Calculated properties

orthorhombic lithium tin vanadium oxide (Li2SnV2O6) (#62), double counting: following, bands: pbesol, kelvin: 600
functional: PBEsol+DMFT at 600 K, paramagnetic
DMFT band gap in the paramagnetic phase: 1.3 eV
largest screened local moment along one axis from paramagnetic DMFT: 1.94 μB
largest DMFT instantaneous on-site magnetic moment (z component): 2.14 μB

calcite-type vanadium borate, double counting: following, bands: pbesol, kelvin: 600
functional: PBEsol+DMFT at 600 K, paramagnetic
DMFT band gap in the paramagnetic phase: 1.5 eV
largest screened local moment along one axis from paramagnetic DMFT: 1.98 μB
largest DMFT instantaneous on-site magnetic moment (z component): 2.16 μB